Simulation summary

Task: estimate the DFT-r2SCAN result for Ba2BiO6Sc (#225).
Answer: 5p orbital population per Ba atom (occupied states) 5.9, band center ε_5p − E_VBM of occupied Ba states -10.44 eV, 6s orbital population per Bi atom (occupied states) 0.9, band center ε_6s − E_VBM of occupied Bi states -8.48 eV, 6p orbital population per Bi atom (occupied states) 1.1 and band center ε_6p − E_VBM of occupied Bi states -3.85 eV

Q: What does DFT-r2SCAN give for AgBa (#63)?
A: The 5p orbital population per Ba atom (occupied states) is 6.0, the Ba 5p-band center vs. EF (occupied states) is -14.48 eV, the 4d orbital population per Ag atom (occupied states) is 9.9 and the Ag 4d-band center vs. EF (occupied states) is -4.95 eV.

Task: estimate the DFT-r2SCAN result for PtBiAs (P213).
Answer: 5d orbital population per Pt atom (occupied states) 8.8, Pt 5d-band center vs. EF (occupied states) -3.84 eV, 6s orbital population per Bi atom (occupied states) 1.8, Bi 6s-band center vs. EF (occupied states) -11.04 eV, 6p orbital population per Bi atom (occupied states) 3.0 and Bi 6p-band center vs. EF (occupied states) -3.32 eV

Task: estimate the DFT-r2SCAN result for AlAu2LaSi (#129).
Answer: 3p orbital population per Al atom (occupied states) 2.3, Al 3p-band center vs. EF (occupied states) -3.22 eV, 3p orbital population per Si atom (occupied states) 3.0 and Si 3p-band center vs. EF (occupied states) -3.42 eV